crystal; case; theory; remark; E(+2/+1) − EV, with EV of amorphous In2O3 [eV]; E(+1/0) − EV, with EV of amorphous In2O3 [eV]
O vacancy with Mg in place of Hf beside it near the interface of amorphous HfO2 on amorphous In2O3; depth in a-HfO2 = 0.0 Å, relative to interface 1; TASK; "one site in one model; a metastable level in HSE06; the same calculation in HSE06 missed its lab check"; 0.55; 0.13